First-principles data

crystal, case, theory, remark, net spin moment (charge state 0) [μB], "length of the C atom's shortest bond, to Si (charge state 0) [Å]", intrinsic atomic orbital (IAO) charge of the C atom (charge state 0) [e], "largest Hirshfeld spin of one atom, on C (charge state 0) [μB]"
trivalent carbon defect bonded to three silicon atoms near the interface of SiO₂ on the polar faces of 4H-SiC, "at a depth of 1.0 Å in 4H-SiC, measured from interface 2 between its C face (0001̄) and SiO₂", hybrid DFT (HSE06), one site in one model, 1, 1.839, -0.83, 0.60